DFT results

KPuSnCl6 (P42nm) by r2SCAN+U → formation energy per atom -1.94 eV per atom
Tl$_{2}$UO$_{2}$Cl$_{4}$ (C2/m) by r2SCAN+rVV10 shifted to the HSE06 gap → long-wavelength index of refraction 1.97, high-frequency dielectric constant ε$_{∞}$ 3.90, refractive index n (λ = 589 nm) 2.03, optical birefringence (λ → ∞) 0.041, double refraction for 589 nm light 0.064, V$_{d}$ 24
double perovskite Ca2CoWO6 by r2SCAN+U → CBM effective mass 7.30 m_e
CeTeS (Pnma) by r2SCAN+rVV10 → total magnetic moment per atom 0.00 μB per atom